Computed values

formula	symmetry	system	method	remark	200 K lattice thermal conductivity [W/mK]	400 K lattice thermal conductivity [W/mK]	600 K lattice thermal conductivity [W/mK]
wurtzite AlN	-	substitutional Na impurity at the Al site (NaAl), charge state -2, free-carrier scattering neglected, defect concentration 1 × 10²⁰ cm⁻³, directionally averaged	r2SCAN + T-matrix and Boltzmann transport	this method missed its lab check on dopants that give free carriers; the defect's scattering is probably a little low	280	133	91.0
4H-SiC	-	substitutional N impurity at the C site (NC), 4H structure, h site of the C sublattice, defect charge +1, 1 × 10^20 defects per cm³, scattering by free carriers omitted, mean over directions	HSE06 (partly with r2SCAN force constants) + T-matrix and Boltzmann transport	the same calculation in r2SCAN missed its lab check on dopants that give free carriers; the defect's scattering is probably a little low	961	290	169
BN	F-43m, cubic	substitutional Sb impurity at the B site (SbB), 1 × 10²⁰ neutral defects per cubic centimeter	HSE06 (partly with r2SCAN force constants) + T-matrix and Boltzmann transport	the same calculation in r2SCAN missed its lab check; from a small supercell, whose images affect the defect strongly	314	213	198
MgO	Fm-3m, cubic	substitutional Be impurity at the Mg site (BeMg), 1×10²⁰ cm⁻³ neutral defects, Be displaced from the lattice site after relaxation	PBEsol (partly with r2SCAN force constants) + T-matrix and Boltzmann transport	the same calculation in r2SCAN missed its lab check	64.8	32.7	21.5
monoclinic Ga₂O₃	-	substitutional Ta impurity at the Ga site (TaGa), Ga_oct site, charge state +2, n_def = 1 × 10²⁰ cm⁻³, scattering by free carriers not included, isotropic average	HSE06 (partly with r2SCAN force constants) + T-matrix and Boltzmann transport	the same calculation in r2SCAN missed its lab check on dopants that give free carriers; the defect's scattering is probably a little low	18.2	9.45	6.57
cassiterite (SnO₂)	-	substitutional P impurity at the O site (PO), charge state +5, off-site P (interstitial–vacancy-like), free-carrier scattering neglected, defect concentration 1×10²⁰ cm⁻³, directionally averaged	r2SCAN + T-matrix and Boltzmann transport	this method missed its lab check on dopants that give free carriers; the defect's scattering is probably a little low; its structure depends on the supercell's size	23.7	15.3	11.7
bixbyite In₂O₃	-	substitutional Pd impurity at the In site (PdIn), S₆ site of the In sublattice, net charge +1, 1x10^20 defects per cm^3, ignoring scattering by free electrons and holes	HSE06 (partly with r2SCAN force constants) + T-matrix and Boltzmann transport	the same calculation in r2SCAN missed its lab check on dopants that give free carriers; the defect's scattering is probably a little low	20.3	8.93	6.04
zinc-blende AlAs	F-43m	F on As's site, charge +2, F relaxed off the site, no free-carrier scattering, 1e20 defects/cm³	PBEsol (partly with r2SCAN force constants) + T-matrix and Boltzmann transport	the same calculation in r2SCAN missed its lab check on dopants that give free carriers; the defect's scattering is probably a little low	28.3	17.7	13.3